Calculated properties

Calculations on the reaction OH* + tBuCOOH → O2CtBu* + H2O (tBuCOOH = pivalic acid) on methylated amorphous SiO2 as a model for SiOCH, with 2.8 Si–CH3 nm⁻² and 1.4 OH nm⁻² (1.45 nm² cell) with r2SCAN+rVV10 (remark: one patch of a glass that a learned potential made; the slab may have a lower form) yield a H–O separation at the saddle point for the bond that forms of 0.99 Å, a Si–O separation at the saddle point for the bond that forms of 1.67 Å, a dTS(O–H) of the bond cleaved in the reaction of 1.65 Å, a dTS(Si–O) of the bond cleaved in the reaction of 2.28 Å, a lower limit of the transition-state imaginary frequency of 96 cm^-1 and a zero-point energy difference between the transition state and the separated reactants of 0.03 eV. With r2SCAN+rVV10, we obtain for the reaction CHO2* + H2 → HCOOH + H* at a full inhibitor layer of HCOOH (bound by HCOOH + OH* → CHO2* + H2O; 4.5 per nm²) on amorphous Al2O3 with 7.2×10¹⁴ OH/cm² (1.11 nm² cell) (remark: one patch of a glass that a learned potential made; the slab has a lower form) a H–O separation at the saddle point for the bond that forms of 1.42 Å, a H–Al separation at the saddle point for the bond that forms of 1.75 Å, a transition-state distance of the cleaved H-H bond of 0.87 Å, a shorter of the two scissile oxygen–aluminum bond distances at the transition state of 2.93 Å, an oxygen–aluminum distance in the transition state for the longer of the two such bonds broken in the reaction of 3.27 Å and a lower limit of the transition-state imaginary frequency of 311 cm^-1.